Calculated properties

According to DFT (LDA), the Ga_Al defect (next to 7 Al and 5 Ti) in Al1 Ti1 [No. 47] (1 in 12) has a N(E) within ~0.4 eV of EF of 0.980 states/eV per atom.